AgCu2Sn2 [P-6m2], on the lattice of PdCu2Sn2 | DFT (LDA) | DOS within ~0.2 eV of E_F: 0.367 states/eV per atom
In2B2N3As [Pmm2, orthorhombic] | BEEF-vdW | ΔE_f: 0.17 eV per atom
AgRbK2OI2 [I4mm, tetragonal] | N12 (remark: without LO-TO splitting) | ω_max(Γ): 478 cm⁻¹
ordered Cs1.5Rb0.5AuBi [Pm, monoclinic] | vdW-DF-cx | calculated lowest direct band-gap energy E_dir: 0.741 eV
Y2MnV3Al4C2 [Fmmm] | MACE-MPA-0 (machine-learned potential) (remark: not the ground state) | softest optical mode frequency at q = 0 (negative if unstable): 51.61 cm⁻¹
CdAc2O4 [I4/mmm, tetragonal], in the MgAc2O4 lattice | DFT-r2SCAN (remark: without LO-TO splitting) | ω_max(Γ): 905 cm⁻¹
ordered Ge0.25Si0.75 [P2/m, monoclinic] | DFT-r2SCAN | volume: 20.7 Å³/atom
SrAg5 [F-43m, cubic] | DFT-r2SCAN | ΔE_f: -0.14 eV per atom
WNb2Al9 [Fmmm] | r²SCAN+SOC | DOS within ~0.4 eV of E_F: 0.312 states/eV per atom
Zr5Zn [P-62m, hexagonal], sheared by +0.75% between the [1-100] and [11-20] axes | DFT (LDA) | DOS within ~0.2 eV of E_F: 1.016 states/eV per atom
ordered PbCdS1.5Te0.5 [Cm, monoclinic], uniaxially strained by -0.8% along [010] | DFT-HSE06 | volume: 26.2 Å³/atom
HfZn2 [P6/mmm, hexagonal] | RPA@r²SCAN | ΔE_f: -0.19 eV per atom